Computed values

Compound, System, Theory, Remark, Mean energy of the third-lowest majority-spin Ce f level in the conduction band (above the valence band edge) [eV], Bottom of the third-lowest majority-spin Ce f level in the conduction band (above the valence band edge) [eV], Top of the third-lowest majority-spin Ce f level in the conduction band (above the valence band edge) [eV], Filling of the third-lowest majority-spin Ce f level in the conduction band [%], Share on Ce of the third-lowest majority-spin Ce f level in the conduction band [%]
"Zn2SnO4 (P4122) with Ce replacing 12.5% of the Zn atoms, i.e. 3.1×10²¹ Ce atoms per cm³", "neutral dopant in a periodic supercell, site coordinated by 4 O, undoped r2SCAN lattice parameters, without SOC", TASK on r2SCAN geometries, not checked against measurements, 5.26, 4.86, 5.76, 0.0, 90